{"formula": "CoPd3GeSi3", "sg": "Pm", "xc": "optB86b-vdW", "volume [Å³ per atom]": 14.3}
{"formula": "trigonal GST147", "xc": "rev-vdW-DF2", "density [g/cm³]": 6.341, "mean distance to the nearest neighbour [Å]": 3.032, "lattice constant a [Å]": 4.307, "lattice constant c [Å]": 23.68, "mean distance from the Sb site to its 6 nearest neighbours [Å]": 3.108, "experiment": "density 6.503 g/cm³ (trigonal, calculated from lattice parameters), a = 4.21, c = 23.65 Å (hexagonal)"}
{"formula": "tetragonal Ru2MoSi6", "sg": "I4/mmm, no. 139", "xc": "DFT-LDA", "volume [Å³ per atom]": 12.9}
{"formula": "rhombohedral Cd2STe", "sg": "R3m, no. 160", "case": "+3% strain applied along the [1-100] axis", "xc": "GGA-PBE", "energy relative to the unstrained cell [meV/atom]": 3.535, "uniaxial stress, positive in tension [GPa]": 1.230}
{"formula": "hcp cobalt metal", "case": "-0.8% biaxial strain parallel to (0001)", "xc": "GGA-PBE", "strain normal to the (0001) plane [%]": 0.440}
{"formula": "tetragonal GaSb2P3", "sg": "I-4m2, no. 119", "xc": "GGA-PBEsol", "energy of formation [eV per atom]": 0.22}
{"formula": "beta-silicon(IV) bromide", "xc": "rev-vdW-DF2", "mean electron mass [electron masses]": 0.61}
{"formula": "TiN (titanium(III) nitride)", "xc": "GGA-PBEsol", "remark": "without LO-TO splitting", "top optical phonon [cm⁻¹]": 536}